First-principles data

According to HSE06, a H–vacancy defect pair (Hᵢ–V_Zn) in O1 Zn1 (charge 0, spin 1/2, about C1 symmetry, nucleus: Zn with 4 O at 1.94 to 2.00 Å, 2.0 Å from the atom with the most spin, the higher in isotropic coupling's size of 2 such) (remark: the isotropic part lacks core polarization) has a principal ⁶⁷Zn hyperfine value (smallest in size) of -17.3 MHz, a principal ⁶⁷Zn hyperfine value (middle in size) of -18.3 MHz and a principal ⁶⁷Zn hyperfine value (largest in size) of -23.6 MHz.